{"compound": "rutile SnO2", "system": "temperature: 300, mass of: O, mass: 4.0", "method": "Boltzmann equation in the hybrid HSE06, with O's mass set to 4", "share of the lattice thermal conductivity that is tunnelling between modes at 300 K by the Boltzmann equation in HSE06, with one element's mass changed [%]": 0.10, "share of the heat-carrying phonons' scattering that is by four-phonon collisions at 300 K by the Boltzmann equation in HSE06, with one element's mass changed [%]": 2.3, "free path beyond which half of the heat is carried at 300 K by the Boltzmann equation in HSE06, with one element's mass changed [nm]": 124.8, "lattice thermal conductivity along a at 300 K by the Boltzmann equation in HSE06, with one element's mass changed [W/(m K)]": 78.36, "lattice thermal conductivity along b at 300 K by the Boltzmann equation in HSE06, with one element's mass changed [W/(m K)]": 78.36, "lattice thermal conductivity along c at 300 K by the Boltzmann equation in HSE06, with one element's mass changed [W/(m K)]": 111.37}
{"compound": "Pt2Ga2O7", "space_group": "C2/m", "system": "temperature: 300, mass of: Pt, mass: 118.7", "method": "Boltzmann equation in the hybrid HSE06, with Pt's mass set to 118.7", "share of the lattice thermal conductivity that is tunnelling between modes at 300 K by the Boltzmann equation in HSE06, with one element's mass changed [%]": 1.80, "share of the heat-carrying phonons' scattering that is by four-phonon collisions at 300 K by the Boltzmann equation in HSE06, with one element's mass changed [%]": 4.2, "free path beyond which half of the heat is carried at 300 K by the Boltzmann equation in HSE06, with one element's mass changed [nm]": 65.2, "lattice thermal conductivity along a at 300 K by the Boltzmann equation in HSE06, with one element's mass changed [W/(m K)]": 8.04, "lattice thermal conductivity along b at 300 K by the Boltzmann equation in HSE06, with one element's mass changed [W/(m K)]": 35.10, "lattice thermal conductivity along c at 300 K by the Boltzmann equation in HSE06, with one element's mass changed [W/(m K)]": 8.15}
{"compound": "PbTi2O5", "space_group": "Pbam", "system": "temperature: 300, mass of: Pb, mass: 56.0", "method": "Boltzmann equation in the hybrid HSE06, with Pb's mass set to 56", "share of the lattice thermal conductivity that is tunnelling between modes at 300 K by the Boltzmann equation in HSE06, with one element's mass changed [%]": 35.89, "share of the heat-carrying phonons' scattering that is by four-phonon collisions at 300 K by the Boltzmann equation in HSE06, with one element's mass changed [%]": 14.3, "free path beyond which half of the heat is carried at 300 K by the Boltzmann equation in HSE06, with one element's mass changed [nm]": 15.1, "lattice thermal conductivity along a at 300 K by the Boltzmann equation in HSE06, with one element's mass changed [W/(m K)]": 2.25, "lattice thermal conductivity along b at 300 K by the Boltzmann equation in HSE06, with one element's mass changed [W/(m K)]": 3.25, "lattice thermal conductivity along c at 300 K by the Boltzmann equation in HSE06, with one element's mass changed [W/(m K)]": 2.47}
{"compound": "ordered W0.5Mo0.5N2", "space_group": "P-6m2", "system": "temperature: 300, grain: 20, mass of: W, mass: 88.9", "method": "Boltzmann equation in the hybrid HSE06, with W's mass set to 88.9", "share of the lattice thermal conductivity that is tunnelling between modes at 300 K by the Boltzmann equation in HSE06, with one element's mass changed [%]": 0.04, "share of the heat-carrying phonons' scattering that is by four-phonon collisions at 300 K by the Boltzmann equation in HSE06, with one element's mass changed [%]": 0.60, "free path beyond which half of the heat is carried at 300 K by the Boltzmann equation in HSE06, with one element's mass changed [nm]": 225.8, "lattice thermal conductivity along a at 300 K by the Boltzmann equation in HSE06, with one element's mass changed [W/(m K)]": 168.04, "lattice thermal conductivity along b at 300 K by the Boltzmann equation in HSE06, with one element's mass changed [W/(m K)]": 168.04, "lattice thermal conductivity along c at 300 K by the Boltzmann equation in HSE06, with one element's mass changed [W/(m K)]": 169.96}
{"compound": "delafossite CuScO2", "space_group": "R-3m", "system": "temperature: 300, mass of: Sc, mass: 175.0", "method": "Boltzmann equation in the hybrid HSE06, with Sc's mass set to 175", "share of the lattice thermal conductivity that is tunnelling between modes at 300 K by the Boltzmann equation in HSE06, with one element's mass changed [%]": 0.32, "share of the heat-carrying phonons' scattering that is by four-phonon collisions at 300 K by the Boltzmann equation in HSE06, with one element's mass changed [%]": 9.8, "free path beyond which half of the heat is carried at 300 K by the Boltzmann equation in HSE06, with one element's mass changed [nm]": 207.7, "lattice thermal conductivity along a at 300 K by the Boltzmann equation in HSE06, with one element's mass changed [W/(m K)]": 21.87, "lattice thermal conductivity along b at 300 K by the Boltzmann equation in HSE06, with one element's mass changed [W/(m K)]": 21.87, "lattice thermal conductivity along c at 300 K by the Boltzmann equation in HSE06, with one element's mass changed [W/(m K)]": 37.33}
{"compound": "ordered ZnSe0.5S0.5", "space_group": "P-4m2", "system": "temperature: 300, mass of: Se, mass: 32.1", "method": "Boltzmann equation in the hybrid HSE06, with Se's mass set to 32.1", "share of the lattice thermal conductivity that is tunnelling between modes at 300 K by the Boltzmann equation in HSE06, with one element's mass changed [%]": 0.31, "share of the heat-carrying phonons' scattering that is by four-phonon collisions at 300 K by the Boltzmann equation in HSE06, with one element's mass changed [%]": 19.8, "free path beyond which half of the heat is carried at 300 K by the Boltzmann equation in HSE06, with one element's mass changed [nm]": 277.8, "lattice thermal conductivity along a at 300 K by the Boltzmann equation in HSE06, with one element's mass changed [W/(m K)]": 27.44, "lattice thermal conductivity along b at 300 K by the Boltzmann equation in HSE06, with one element's mass changed [W/(m K)]": 27.44, "lattice thermal conductivity along c at 300 K by the Boltzmann equation in HSE06, with one element's mass changed [W/(m K)]": 27.16}
{"compound": "MgSn(BO3)2", "space_group": "R-3", "system": "temperature: 300, grain: 20, mass of: Mg, mass: 118.7", "method": "Boltzmann equation in the hybrid HSE06, with Mg's mass set to 118.7", "share of the lattice thermal conductivity that is tunnelling between modes at 300 K by the Boltzmann equation in HSE06, with one element's mass changed [%]": 1.72, "share of the heat-carrying phonons' scattering that is by four-phonon collisions at 300 K by the Boltzmann equation in HSE06, with one element's mass changed [%]": 5.4, "free path beyond which half of the heat is carried at 300 K by the Boltzmann equation in HSE06, with one element's mass changed [nm]": 55.8, "lattice thermal conductivity along a at 300 K by the Boltzmann equation in HSE06, with one element's mass changed [W/(m K)]": 12.49, "lattice thermal conductivity along b at 300 K by the Boltzmann equation in HSE06, with one element's mass changed [W/(m K)]": 12.49, "lattice thermal conductivity along c at 300 K by the Boltzmann equation in HSE06, with one element's mass changed [W/(m K)]": 10.03}
{"compound": "Sn4GeSi3", "space_group": "P-43m", "system": "temperature: 300, mass of: Ge, mass: 28.1", "method": "Boltzmann equation in the hybrid HSE06, with Ge's mass set to 28.1", "share of the lattice thermal conductivity that is tunnelling between modes at 300 K by the Boltzmann equation in HSE06, with one element's mass changed [%]": 0.41, "share of the heat-carrying phonons' scattering that is by four-phonon collisions at 300 K by the Boltzmann equation in HSE06, with one element's mass changed [%]": 16.3, "free path beyond which half of the heat is carried at 300 K by the Boltzmann equation in HSE06, with one element's mass changed [nm]": 863.4, "lattice thermal conductivity along a at 300 K by the Boltzmann equation in HSE06, with one element's mass changed [W/(m K)]": 72.15, "lattice thermal conductivity along b at 300 K by the Boltzmann equation in HSE06, with one element's mass changed [W/(m K)]": 72.15, "lattice thermal conductivity along c at 300 K by the Boltzmann equation in HSE06, with one element's mass changed [W/(m K)]": 72.15}